Calculations on an inhibitor layer of (3-aminopropyl)triethoxysilane (bound by APTES + H* → SiC7H18NO2* + C2H6O) on methylated amorphous SiO2 (a model of SiOCH), with 2.8 Si-CH3 and 1.4 OH per nm² (1.45 nm² cell) with r2SCAN+rVV10 (remark: this method missed its lab check on layers' densities and losses; another form might fill its gaps; one patch of a glass that a learned potential made; the slab may have a lower form; this layer may not form) yield a differential adsorption reaction energy per molecule, 0 → 0.7 molecules/nm² (negative = exothermic) of -0.94 eV and a differential adsorption reaction energy per molecule, 0.7 → 1.4 molecules/nm² (negative = exothermic) of 0.45 eV.